crystal; space group; functional; absorption cross section per particle volume (C_abs/V) for a small sphere immersed in water, 400 to 700 nm [μm²/μm³]; absorption cross section per particle volume (C_abs/V) for a small sphere immersed in water, 700 to 1350 nm [μm²/μm³]
MgIrPtZn; #216; DFT-r2SCAN; 20; 5.2